When FrRb₂Ag₃P₂ (space group R-3m) is calculated with rMS-RPBEl, the average volume per atom is 31.7 Å3/atom.
When Mg4RhPd2Au (space group R-3m) (-2% uniaxial strain along [0001]) is calculated with HISS+SOC, the average volume per atom is 15.6 Å3/atom.